DFT results

Within rev-vdW-DF2, an antiparallel bilayer of H-WTe2 on ZrS2 in AbC AcA stacking (sites labeled bottom to top, uppercase for anions and lowercase for cations, strained to the same lattice parameter) (remark: not checked against measurements; rough, as the gap is nearly or fully closed; sensitive to the choice of valence shells) is found to have an interlayer spacing between the facing atomic planes of 3.113 Å.